Calculated properties

At the r2SCAN+rVV10 level, the etch step (*Ge)2(*GeBr)GeBr + H2O(g) → (*Ge)2GeBr(OH) + *GeHBr (H2O breaking the Ge-Ge dimer bond) on Ge(100)-(2×1), with one Br on each dimer atom (1.28 nm² cell) shows a product Ge-O bond length (new bond) of 1.78 Å and a product Ge-H bond length (new bond) of 1.52 Å.